First-principles data

According to DFT (PBEsol), an Ir_Si center in cobalt disilicide (CoSi2) (#225) (remark: not checked against measurements) has a formation energy above that of the most favorable Ir site, at the Co-rich extreme where the formation energy of a native defect falls to zero of 1.27 eV, a formation energy above that of the most favorable Ir site, at the Si-rich extreme where the formation energy of a native defect falls to zero of 2.56 eV and a defect formation energy relative to the lowest-energy Ir site, with chemical potentials halfway between their extremes of 1.92 eV.